Simulation summary

compound	case	theory	result
gaseous NbBr3	-	PBE0-D3(BJ)	molecular dipole moment 0.94 D; E_HOMO -6.30 eV; calculated HOMO–LUMO gap 2.71 eV; E_ZPE 5.9 kJ mol⁻¹; S°_298 384 J/(mol K); harmonic frequency of the mode with the highest IR intensity 278 cm⁻¹
gaseous Al(NMe2)2(OiPr)	-	PBE0-D3(BJ)	molecular dipole moment 0.89 D; E_HOMO -5.93 eV; calculated HOMO–LUMO gap 5.61 eV; E_ZPE 691.5 kJ mol⁻¹; S°_298 525 J/(mol K); harmonic frequency of the mode with the highest IR intensity 2971 cm⁻¹
isolated neutral H–Ti atom pair	most stable electronic state found, plus sign indicates excess positive charge on the Ti side	scalar-relativistic r2SCAN	electric dipole moment μ(r = 0.25 Å) -0.07 D; electric dipole moment μ(r = 0.3 Å) -0.07 D; electric dipole moment μ(r = 0.35 Å) 0.01 D; electric dipole moment μ(r = 0.4 Å) 0.16 D; electric dipole moment μ(r = 0.45 Å) 0.35 D; electric dipole moment μ(r = 0.5 Å) 0.57 D
isolated neutral S–Se atom pair	most stable electronic state found, plus sign indicates excess positive charge on the Se side	scalar-relativistic r2SCAN	electric dipole moment μ(r = 0.5 Å) -1.62 D; electric dipole moment μ(r = 0.6 Å) 0.07 D; electric dipole moment μ(r = 0.7 Å) 0.36 D; electric dipole moment μ(r = 0.8 Å) 0.54 D; electric dipole moment μ(r = 0.9 Å) 0.47 D; electric dipole moment μ(r = 1 Å) 0.29 D
isolated neutral S–Xe atom pair	most stable electronic state found, plus sign indicates excess positive charge on the Xe side	scalar-relativistic r2SCAN	electric dipole moment μ(r = 0.6 Å) 1.06 D; electric dipole moment μ(r = 0.7 Å) 1.38 D; electric dipole moment μ(r = 0.8 Å) 2.52 D; electric dipole moment μ(r = 0.9 Å) 2.72 D; electric dipole moment μ(r = 1 Å) 0.54 D; electric dipole moment μ(r = 1.1 Å) 0.15 D
gaseous TiI(OMe)3	-	PBE0-D3(BJ)	molecular dipole moment 4.25 D; E_HOMO -7.00 eV; calculated HOMO–LUMO gap 5.61 eV; E_ZPE 331.2 kJ mol⁻¹; S°_298 499 J/(mol K); harmonic frequency of the mode with the highest IR intensity 1194 cm⁻¹
gaseous GeCpCl3	-	PBE0-D3(BJ)	molecular dipole moment 2.60 D; E_HOMO -7.07 eV; calculated HOMO–LUMO gap 5.08 eV; E_ZPE 231.2 kJ mol⁻¹; S°_298 428 J/(mol K); harmonic frequency of the mode with the highest IR intensity 790 cm⁻¹
gaseous LaI2	name: lanthanum diiodide	ωB97M-V without VV10//ωB97X-D3(BJ)	electric dipole moment 5.25 D